Calculated properties

[rev-vdW-DF2] HN(CH3)2 ligand loss, Hf(HN(CH3)2)(NH)* → Hf(NH)* + HN(CH3)2*, on the Hf/N-terminated (100) face of HfN (remark: this method puts whole depositions too far uphill; the program warned about an electronic state): reaction energy with each species adsorbed separately = 0.08 eV
[optB88-vdW//rev-vdW-DF2] the reaction SiBrCl2* → SiBrCl* + Cl* on Si-terminated C49-TiSi2(021) (axes a < c < b) (remark: not checked against measurements): reaction energy with each species adsorbed separately = -0.53 eV
[RPBE//r²SCAN+rVV10] H-covered Si(001)-2×1, with one Ga atom just under the site, reaction H* + H* → H2(g) (recombinative desorption) at neighbouring atoms of two dimers in one row (Si-H and Si-H), slab model with a 2.36 nm² lateral cell (remark: not checked against measurements): energy change of reaction, final state = separated products = 1.35 eV, reaction energy to the adsorbed products, before desorption = 1.38 eV, energy required to desorb the gaseous product = -0.02 eV
[rev-vdW-DF2] dissociation of adsorbed CH3O into adsorbed CH3 and O on Ir(111) (remark: not checked against measurements): reaction energy with each species adsorbed separately = -0.45 eV
[r²SCAN on r²SCAN+rVV10 geometries] amorphous SiO2 with one OH group to six Si (modelled as Si36O75H6), reaction Si-O + H2O → Si-OH + H-O of one molecule with one Si-O bond, at one 1.62 Å bond picked as typical, with the attacked Si bonded to 4 O, and the leaving O to 2 Si at an angle of 142° to the bond (remark: the same calculation in r2SCAN+rVV10 missed its lab check on reaction energies; the glass is a bond-switching model): product-state energy with the free molecule plus empty glass as the zero of energy (negative = more stable) = 0.24 eV
[optB88-vdW//r²SCAN+rVV10] amorphous HfO2 surface with an OH density of 6.7 nm⁻², reaction [C2F3O2]* + HfCp(NMe2)3 → NMe2* + [C2F3O2]Hf(C5H5)(NMe2)2* (HfCp(NMe2)3 = (cyclopentadienyl)tris(dimethylamido)hafnium) at a full inhibitor layer of CF3COOH (bound by CF3COOH + OH* → C2O2F3* + H2O; 4.2 per nm²), 1.19 nm² of surface per supercell (remark: not checked against measurements; one patch of a glass that a learned potential made): reaction energy from the separated reactants to the adsorbed products = -0.61 eV
[optB88-vdW//rev-vdW-DF2] the reaction CH3O* → CH3* + O* on Mo(110) (remark: not checked against measurements): reaction energy with each species adsorbed separately = -1.44 eV
[rev-vdW-DF2] surface reaction CH2OH_ads → CH2_ads + OH_ads over Ru(10-11) (remark: not checked against measurements): reaction energy with each species adsorbed separately = -1.16 eV
[HSE06-D3(BJ)//r²SCAN+rVV10] fluorinated α-Al2O3(0001), with 15.3 bridging F per nm², etch step *AlF3 + HF(g) → *AlF3-F + H (on 1 O) (HF splitting its H-F bond), simulation box with 1.37 nm² in-plane area (remark: not checked against measurements; a surface atom is also pulled from its site; the reacting atom has left the lattice): reaction energy from separated reactants to product = 0.43 eV
[optB88-vdW//rev-vdW-DF2] BH2OC(CH3)(CHC(CH3)(O))(ads) → BHOC(CH3)(CHC(CH3)(O))(ads) + H(ads) on Ni(111) (remark: not checked against measurements): reaction energy with each species adsorbed separately = -0.50 eV
[rev-vdW-DF2//r²SCAN+rVV10] amorphous TiO2 surface with an OH density of 4.1 nm⁻², reaction Hacac → acac* + H* (by O-H scission; Hacac = acetylacetone (enol)), 1.46 nm² of surface per supercell (remark: not checked against measurements; one patch of a glass that a learned potential made): reaction energy from the separated reactants to the adsorbed products = -1.09 eV
[RPBE//r²SCAN+rVV10] hydrogen-passivated silicon (001) 2×1 surface at +1.5% strain parallel to the surface, reaction Ge (second layer) + Si (top layer) → Ge (top layer) + Si (second layer) (direct exchange between the top two layers; the two bonded atoms swap places directly, with no adatom or vacancy to help), slab model with a 2.44 nm² lateral cell (remark: not checked against measurements; a bare dimer is flat rather than buckled in some state; on this stretched face a flat dimer may be lower): ΔE_rxn = 0.10 eV
[rev-vdW-DF2] elementary step *TiF → *Ti + *F on the Al-terminated (110) surface of Al3Ti (remark: this method puts whole depositions too far uphill): reaction energy with each species adsorbed separately = 0.85 eV
[optB88-vdW//rev-vdW-DF2] the reaction HF* → F* + H* on Si-terminated Mo3Si(110) (remark: not checked against measurements): reaction energy with each species adsorbed separately = -1.06 eV
[r²SCAN+rVV10//rev-vdW-DF2] surface reaction Al(C2H5)* + H* = Al* + C2H6* on the Al/Rh-terminated (110) facet of RhAl (remark: this method puts whole depositions too far uphill): reaction energy with each species adsorbed separately = 0.71 eV
[r²SCAN+rVV10//rev-vdW-DF2] surface reaction CHCHCHCHCHCH* + O* ⟶ CHCHCHCHCHC* + OH* on the Rh(111) slab (remark: not checked against measurements; the slab's lower magnetic state isn't used): reaction energy with each species adsorbed separately = -0.02 eV